SnRbH [P2_1/m, #11]
functional: GGA-PBEsol
remark: doubtful
static dielectric constant: 11.6

Pt10RhIr [C2/m, #12]
functional: r²SCAN
volume: 15.1 Å³/atom

In5P2As2Sb [I-4m2]
functional: r²SCAN
elastic constant C33: 82.77 GPa
elastic constant C44: 37.45 GPa
Poisson's ratio (Hill average): 0.285
Vickers hardness (empirical estimate): 4.392 GPa
longitudinal speed of sound in a polycrystal: 4.288 km/s
transverse speed of sound in a polycrystal: 2.349 km/s

Zn2Ni4La [I4/mmm, #139]
functional: rMS-RPBEl
density of states within about 0.2 eV of the Fermi level: 0.728 states/eV per atom

PdAlO2 [P63/mmc]
functional: HSE
computed band gap: 0.00 eV

Nb4ZnAlC2 [P-6m2]
functional: GGA-PBEsol
formation energy: -0.50 eV/atom

InB3N4 [P-43m], at 3 GPa
functional: r²SCAN
lattice constant a: 3.998 Å
density: 5.283 g/cm³
mean distance to the nearest neighbour: 1.705 Å
shortest distance from N to its first shell of neighbours: 1.668 Å
longest distance from N to its first shell of neighbours: 1.668 Å
change in volume: -1.045 %

Cu8Ru [I4/mmm, #139], at a pressure of 12 GPa
functional: N12
volume: 11.1 Å³/atom

chalcopyrite cadmium tin diphosphide, +6.75% [001]/[100] shear strain
functional: HSE
mean distance to the nearest neighbour: 2.522 Å
shortest distance from Cd to its first shell of neighbours: 2.567 Å
longest distance from Cd to its first shell of neighbours: 2.601 Å

ScZr2Ga6 [P6/mmm]
functional: LAK
density of states within about 0.2 eV of the Fermi level: 0.330 states/eV per atom

Mg5Se2Te3 [I-4m2, #119], fixed Mg5S2Te3 cell
functional: rMS-RPBEl
computed smallest direct gap: 2.958 eV

BiZnCsF6 [P312, #149], under biaxial strain of -1% in the (10-10) plane
functional: GGA-PBEsol
volume: 20.6 Å³/atom

IrAgS2 [R-3m, #166]
functional: MGGAC
hole mass (harmonic mean over directions): 0.776 m_e

WTi2C2Si [P3m1, #156]
functional: PET-MAD-S 1.6 (machine-learned potential)
formation energy: -0.61 eV/atom

In2Ru3Ta [P4/mmm, #123]
functional: r²SCAN
computed band gap: 0.00 eV

Ba3PCl3 [Pm-3m, #221]
functional: GGA-PBEsol
bulk modulus: 32 GPa